Computed values

compound & symmetry & theory & remark & result & expt. \\
\hline
CrSc₂MnO₇ & C2/m & r²SCAN & - & largest atomic moment 2.56 μB; magnetisation 0.53 T; lead of parallel spins over the best other order 6 meV per magnetic atom & - \\
Ni₃NaO₆ & Cm & r2SCAN+U & - & largest atomic moment 0.91 μB; magnetisation 0.10 T; lead of parallel spins over the best other order 0.0 meV per magnetic atom & - \\
Cs3Fe2W9O30 & P1 & r2SCAN+U & the magnetic order is undecided & largest atomic moment 3.94 μB; magnetisation 0.02 T; lead of parallel spins over the best other order -8 meV per magnetic atom & - \\
ReMnPb₂O₆ & I4mm & r2SCAN+U & - & largest atomic moment 4.01 μB; magnetisation 0.00 T; lead of parallel spins over the best other order -16 meV per magnetic atom & - \\
GaMnLi₄Sb₃ & Pmmn & r2SCAN+rVV10 & - & largest atomic moment 4.20 μB; magnetisation 0.00 T; lead of parallel spins over the best other order -319 meV per magnetic atom & - \\
Cu7Mn2O8 & C2/m & r²SCAN & - & largest atomic moment 3.00 μB; magnetisation 0.28 T; size of the spin polarisation at Fermi level 98 %; lead of parallel spins over the best other order -28 meV per magnetic atom & - \\
W₂U₂C₃ & C2/m & r²SCAN & - & largest atomic moment 1.45 μB; magnetisation 0.00 T; size of the spin polarisation at Fermi level 0.0 %; lead of parallel spins over the best other order -15 meV per magnetic atom & - \\
Fe9NbO16 & P3m1 & r2SCAN+U & - & largest atomic moment 3.91 μB; magnetisation 0.61 T; lead of parallel spins over the best other order -170 meV per magnetic atom & - \\
NbO₂ & P2₁/c & r2SCAN+rVV10 & - & largest atomic moment 0.32 μB; magnetisation 0.00 T; size of the spin polarisation at Fermi level 0.0 %; lead of parallel spins over the best other order -29 meV per magnetic atom & - \\
FeRb₃F₆ & Fm-3m & r2SCAN+U & the magnetic order is undecided & largest atomic moment 4.09 μB; magnetisation 0.31 T; lead of parallel spins over the best other order 0.0 meV per magnetic atom & - \\
Mn₂K₂OSe₂ & I4/mmm & r2SCAN+rVV10 & - & largest atomic moment 4.04 μB; magnetisation 0.00 T; lead of parallel spins over the best other order -103 meV per magnetic atom & - \\
CoNa₂O₂ & Pnma & r²SCAN & - & largest atomic moment 2.16 μB; magnetisation 0.00 T; lead of parallel spins over the best other order -83.5 meV per magnetic atom & - \\
Mn₂BeN₂ & I4/mmm & r²SCAN & - & largest atomic moment 3.65 μB; magnetisation 0.00 T; lead of parallel spins over the best other order -565.3 meV per magnetic atom & - \\
FeSbSe₃ & R3m & r2SCAN+rVV10 & - & largest atomic moment 3.42 μB; magnetisation 0.00 T & - \\
RuCuSr₂O₆ & I4/m & r²SCAN & - & largest atomic moment 1.28 μB; magnetisation 0.00 T; size of the spin polarisation at Fermi level 0.0 %; lead of parallel spins over the best other order -29 meV per magnetic atom & - \\
BaK₄I₅ & P4/nmm & r²SCAN & - & largest atomic moment 0.26 μB; magnetisation 0.03 T; lead of parallel spins over the best other order 0.0 meV per magnetic atom & - \\
Co₂FeMg & Fm-3m & PBE & - & largest atomic moment 2.65 μB; magnetisation 1.15 T; size of the spin polarisation at Fermi level 57 %; lead of parallel spins over the best other order 107 meV per magnetic atom & - \\
MnCsF₄ & P4/mbm & r2SCAN+U+rVV10 & the magnetic order is undecided & largest atomic moment 3.29 μB; magnetisation 0.47 T; lead of parallel spins over the best other order 0.0 meV per magnetic atom & MnCsF4 (phase not stated): ordered moment = 4.04 μB (for Mn, 2.2 K, neutron powder diffraction) \\
Ba6Mn2PdTe3O18 & P-3m1 & HSE06 & - & largest atomic moment 4.24 μB; magnetisation 0.00 T & - \\
CrK₂Cl₄ & Cmce & r²SCAN & - & largest atomic moment 3.45 μB; magnetisation 0.24 T; lead of parallel spins over the best other order 0.0 meV per magnetic atom & - \\
Mn₄CsAs₃ & P4/mmm & r²SCAN & - & largest atomic moment 3.99 μB; magnetisation 0.00 T; lead of parallel spins over the best other order -387 meV per magnetic atom & - \\
NiZnCs₂O₄ & I-4 & r2SCAN+U & the magnetic order is undecided & largest atomic moment 1.95 μB; magnetisation 0.00 T & - \\
Cr2MoO6 & P312 & PBE & - & largest atomic moment 2.18 μB; magnetisation 0.00 T; lead of parallel spins over the best other order -30 meV per magnetic atom & - \\
VLa₂KS₅ & I4/mcm & PBE & - & largest atomic moment 1.37 μB; magnetisation 0.00 T; size of the spin polarisation at Fermi level 0.0 %; lead of parallel spins over the best other order -1.4 meV per magnetic atom & - \\